First-principles data

Ag$_{4}$Co$_{3}$Cu [P2/m, no. 10]; PBEsol+DMFT; largest persistent d-electron local moment in the paramagnet 1.679 μ_B; largest unscreened (instantaneous) d-shell local moment 1.875 μ_B
GaFe [Pm-3m]; PBEsol+DMFT; largest persistent d-electron local moment in the paramagnet 0.686 μ_B; largest unscreened (instantaneous) d-shell local moment 1.813 μ_B; ratio of the quasiparticle effective mass to the band mass 1.846
orthorhombic yttrium nickelate perovskite; PBEsol+DMFT; largest persistent d-electron local moment in the paramagnet 0.643 μ_B; largest unscreened (instantaneous) d-shell local moment 1.375 μ_B; ratio of the quasiparticle effective mass to the band mass 2.776
FeO$_{3}$Tl [R-3, no. 148]; PBEsol+DMFT; largest persistent d-electron local moment in the paramagnet 2.827 μ_B; largest unscreened (instantaneous) d-shell local moment 3.098 μ_B